RuIr₇ [Fm3̄m] was studied in r²SCAN, where its density of electronic states g(E) within roughly 0.2 eV on either side of the Fermi level equals 0.828 states/eV per atom.
HgGa₄P₄S [R3m] was studied in DD-PBE0, where its calculated band gap equals 1.9 eV.
Within PBEsol, Sr₂OBrI [C2/m] is found to have a Voigt–Reuss–Hill shear modulus of 6.17 GPa, an E_Hill of 16.81 GPa, a ν_VRH of 0.361, a polycrystalline P-wave velocity of 2.624 km s⁻¹ and a transverse elastic wave velocity in the polycrystal of 1.224 km s⁻¹.
Ca₃CdF₈ [Pm3̄m] was studied in r²SCAN, where its ΔE_f equals -3.8 eV/atom.